Al2SnO5 [P-1]
functional: SevenNet-l3i5 (machine-learned potential)
volume per atom: 10.9 Å³ per atom

SnGeSiO6 [P2, no. 3]
functional: MACE-MPA-0 (machine-learned potential)
volume per atom: 17.6 Å³ per atom

Al7PAs6 [Imm2], +1% biaxial strain in the (001) plane
functional: PET-OMat-S (machine-learned potential)
volume per atom: 23.4 Å³ per atom

PtNiGe2 [Pmc21], -1% uniaxial strain along [100]
functional: PET-OMat-S (machine-learned potential)
volume per atom: 15.2 Å³ per atom

PbZrO2Se [P4/mmm], at 2.5 GPa
functional: PW91
volume per atom: 18.8 Å³ per atom

CdMnTe2 (cadmium manganese telluride) [P-4m2, no. 115]
functional: DFT-PBE
volume per atom: 33.4 Å³ per atom

NbSnO4 (niobium tin oxide) [Cmmm, no. 65], at 9 GPa
functional: DFT-PBEsol
volume per atom: 11.6 Å³ per atom

TiWNiCu intermetallic [P4mm, no. 99]
functional: RPBE
volume per atom: 14.1 Å³ per atom